{"compound": "Ni3In2Sn", "space_group": "R32, No. 155", "method": "PBEsol", "remark": "doubtful", "energy of mixing from NiSn and NiIn in the P63/mmc structure [meV/atom]": -5.277}